## monoclinic Al₄N₂PAs (Cm), with the lattice vectors of Ga₄N₂PAs
GGA-PBEsol results
DOS near EF (about ±0.2 eV): 0.096 states/eV per atom